First-principles data

| crystal | symmetry | case | functional | remark | result |
|---|---|---|---|---|---|
| Nb2CoIr5 | I4/mmm | - | PET-OMat-S (machine-learned potential) | - | enthalpy of formation -0.51 eV per atom |
| CaZrO3 | Cmcm | (010) surface, 10.3 Å film | r²SCAN+D3(BJ) | - | EA 1.00 eV |
| BaPtSn₃ | No. 107 | neutral Pt antisite on the Sn site (9-fold site), 25-atom cell, from the pure elements | r²SCAN+rVV10+SOC | - | formation energy 0.10 eV |
| Ag₂HgSiSe₄(100) surface | No. 121 | 14.6 Å film | r2SCAN meta-GGA | - | surface formation energy 0.42 J m⁻² |
| Au (gold) | - | - | LDA (VWN) | - | density of states N(E) averaged over approximately EF ± 0.4 eV 0.292 states/eV per atom |
| Cs₂NiBr₅(100) surface | No. 107 | 7.5 Å film | vdW-DF-C09 | - | calculated energy gap 0.53 eV |
| MgI₂ (magnesium iodide) | No. 156 | substitutional S impurity at the I site (site 3 of 6), 1 in 24 | DFT-LDA | doubtful: it includes the strain energy of another functional's geometry | substitution energy 1.92 eV |
| CrB-type VB | Cmcm | (100) surface, 7.5 Å film | DFT-LDA | - | density of states N(E) averaged over approximately EF ± 0.2 eV 0.779 states/eV per atom |
| Ti₅Zn₂Al(100) surface | No. 139 | 4.0 Å film | r²SCAN+D3(BJ) | doubtful: it includes the strain energy of another functional's geometry | surface formation energy 2.12 J m⁻² |
| ZrNi₂Si₂(100) surface | No. 129 | 7.6 Å film | HSE06 hybrid DFT | doubtful: it includes the strain energy of another functional's geometry | surface formation energy 2.07 J m⁻² |
| La₂Ir₄GeAs₃ | No. 115 | neutral La vacancy defect, 30-atom cell | r2SCAN meta-GGA | - | density of states N(E) averaged over approximately EF ± 0.4 eV 0.514 states/eV per atom |
| YCu₄(001) surface | No. 139 | 8.9 Å film | r2SCAN meta-GGA | - | work function 3.46 eV |
| UPt(001) surface | No. 63 | 4.0 Å film | DFT (PBEsol) | - | average nearest-neighbour interatomic distance 2.591 Å; film thickness measured between the outermost atomic centers 1.884 Å; shortest nearest-neighbor distance 2.591 Å |
| Ga₆PAs₄Sb | No. 6 | - | B3PW91 | - | calculated largest energy gap near the Fermi level 1.226 eV; calculated energy gap between occupied and unoccupied states 1.226 eV |
| Mg₄STe₃ | No. 25 | - | DFT (PBEsol) | - | calculated largest energy gap near the Fermi level 1.744 eV; calculated energy gap between occupied and unoccupied states 1.744 eV |
| PtSeTe(010) surface | No. 11 | 3.9 Å film | mBEEF | doubtful: it includes the strain energy of another functional's geometry | surface formation energy 0.56 J m⁻² |
| Ag₂CuPS₄ | No. 82 | substitutional Si impurity at the P site, 1 in 4 | DFT-LDA | doubtful: it includes the strain energy of another functional's geometry | substitution energy -0.97 eV |
| CaPtGe | Imm2 | Zn substituting for Pt, 1 in 8 | HISS | - | density of states N(E) averaged over approximately EF ± 0.4 eV 0.224 states/eV per atom |
| HfTi₃C₂N₂(110) surface | No. 99 | 4.4 Å film | DFT (PBEsol) | - | work function 3.08 eV |
| YB₆ (yttrium hexaboride) | No. 221 | substitutional P impurity at the B site, 1 in 48 | HSE06 hybrid DFT | - | density of states N(E) averaged over approximately EF ± 0.4 eV 0.115 states/eV per atom |
| Sc3NiAl3Si2 | P-62m | - | HSE06 hybrid DFT | - | density of states N(E) averaged over approximately EF ± 0.2 eV 0.331 states/eV per atom |
| MgHgTe₂ | No. 31 | - | r2SCAN meta-GGA | - | B0 39 GPa |
| Mg₉LaSc₂ | No. 12 | substitutional Ti impurity at the Sc site, 1 in 6 | r2SCAN meta-GGA | - | substitution energy 0.79 eV |
| Fr₂Zn₂Te₃ | No. 12 | - | PET-MAD-S 1.6 (machine-learned potential) | - | enthalpy of formation -0.85 eV per atom |
| IrPt4Pd3 | I4/mmm | (100) surface, 9.7 Å film | BEEF-vdW | - | work function 5.59 eV |
| Au₃In₅Sb(010) surface | No. 44 | 20.9 Å film | HSE06 hybrid DFT | - | density of states N(E) averaged over approximately EF ± 0.2 eV 0.309 states/eV per atom |
| YbAuSb(101̄0) surface | No. 186 | 8.1 Å film | DFT (PBEsol) | - | work function 4.41 eV |
| PtB (platinum monoboride) | No. 139 | (100) surface plane, 3.8 Å film | DFT-LDA | - | work function 5.26 eV |
| Mg3PdAl3SnGe | P-6 | - | WC | - | density of states N(E) averaged over approximately EF ± 0.4 eV 0.252 states/eV per atom |
| HgZn₂O₃(010) surface | No. 43 | 10.2 Å film | DFT (PBEsol) | - | surface formation energy 0.60 J m⁻² |
| V4Cr2Mn3 | P-3m1 | - | PET-OMat-S (machine-learned potential) | - | lowest zone-center optical phonon frequency (negative if imaginary) 179.8 1/cm |
| Hf₇TaC₆N₂ | No. 8 | neutral Ta antisite on the Hf site (site 6 of 7), 48-atom cell, from the pure elements | HSE06 hybrid DFT | doubtful: it includes the strain energy of another functional's geometry | formation energy 0.67 eV |